First-principles data

r²SCAN gives CN3Nb2Ti2 (space group C2/m) a near-Fermi-level density of states (DOS, window half-width ≈ 0.4 eV) of 0.332 states/eV per atom.
HSE gives a neutral Sn vacancy in Y2SnN (space group R-3m) (28-atom cell) a near-Fermi-level density of states (DOS, window half-width ≈ 0.4 eV) of 0.321 states/eV per atom.
r²SCAN+D3(BJ)-ATM gives a neutral O vacancy in SrRh2O6 (space group P-31m) (27-atom cell) a near-Fermi-level density of states (DOS, window half-width ≈ 0.4 eV) of 0.425 states/eV per atom, a near-EF spin polarization of -50.57 %, a cell spin magnetic moment of 9.98 Bohr magnetons and a max. atomic spin moment ms of 0.876 Bohr magnetons.
optB86b-vdW predicts that V3Co (space group Pm-3n) has a near-Fermi-level density of states (DOS, window half-width ≈ 0.4 eV) of 1.076 states/eV per atom.